First-principles data

## Rh4CuCoTi6 in I4/mmm
GGA-PBEsol results
remark: doubtful: the cell and its end members may not have kept one structure
Ti3CoRh2–Ti3CuRh2 mixing energy (P4/mmm endmembers as reference): 7.223 meV per atom